{"formula": "SiC (111)A (F-43m)/Sc2O2S (0001), lattice match 2", "xc": "r2SCAN+rVV10", "work of separation [J/m²]": 3.93, "shortest distance across [Å]": 1.71, "interface dipole [eV]": -0.0204}
{"formula": "NdZn (110)/cubic La2O3 (110)", "xc": "r2SCAN+rVV10", "remark": "this method failed a lab check: work of separation", "work of separation [J/m²]": 1.37}
{"formula": "Nb (110)/Ba3P2O8 (0001)", "xc": "r2SCAN+rVV10", "remark": "this method failed a lab check: work of separation", "work of separation [J/m²]": 0.616}
{"formula": "GaAs (110)/AlAs (110)", "xc": "r2SCAN+rVV10", "work of separation [J/m²]": 1.83, "shortest distance across [Å]": 2.45, "interface dipole [eV]": 0.0765}
{"formula": "Im-3m Cr(100) on Fm-3m LaSe(100)", "xc": "r2SCAN+rVV10", "work of separation [J/m²]": 1.17, "shortest distance across [Å]": 3.15, "contact potential [eV]": 1.48}
{"formula": "hexagonal CdS (11-20)/Ca2Sn (100)", "xc": "r2SCAN+rVV10", "work of separation [J/m²]": 1.36, "shortest distance across [Å]": 2.66, "interface dipole [eV]": 1.70}
{"formula": "BAs (110)/ZnSe (110)", "xc": "r2SCAN+rVV10", "work of separation [J/m²]": 0.647, "shortest distance across [Å]": 2.06, "interface dipole [eV]": 0.379}
{"formula": "tetragonal MoO2 (101)/Ru (0001), lattice match 3", "xc": "r2SCAN+rVV10", "work of separation [J/m²]": 3.66, "shortest distance across [Å]": 2.03}